Calculated properties

Ga5Ca4As (P-3m1) by r2SCAN meta-GGA => heat of formation -0.7 eV per atom
Sn2AlCu (P2_1) by r2SCAN meta-GGA => heat of formation -0.1 eV per atom